DFT results

At the MACE-MPA-0 (machine-learned potential) level, V$_{5}$Pd in Cmmm (lattice fixed to that of Nb$_{5}$Pd) shows a min. optical phonon freq. at Γ (imag. as negative) of 40.87 1/cm. At the DFT-LDA level, Co$_{2}$CuAl in Fmmm shows a total magnetic moment per atom of 0.46 Bohr magnetons per atom. At the rev-vdW-DF2 level, Hf$_{2}$Ti$_{2}$O in P4/mmm (+2% strain applied along the [110] axis) shows a theoretical E$_{g}$ of 0.00 eV. According to PET-MAD-S 1.6 (machine-learned potential), Zn$_{3}$Cu in I4/mmm has a min. optical phonon freq. at Γ (imag. as negative) of 133.1 1/cm. At the r²SCAN level, W$_{2}$VSi$_{2}$C$_{5}$ in P3m1 shows a min. optical phonon freq. at Γ (imag. as negative) of 56.25 1/cm. At the r²SCAN level, Nb$_{2}$PtAl$_{3}$ in Cmmm (under biaxial strain of +2% in the (001) plane) shows a longest Pt bond length in the first coordination shell of 2.952 Å and a lattice strain perpendicular to the (001) planes of -2.462 %. According to WC, TaVSi$_{4}$ in Cm has a D(E) averaged from about 0.2 eV below to about 0.2 eV above E$_{F}$ of 0.583 states/eV per atom. At the HSE03 level, ScAgCd$_{2}$ in Fm$\bar{3}$m shows an average volume per atom of 20.1 Å^3/atom.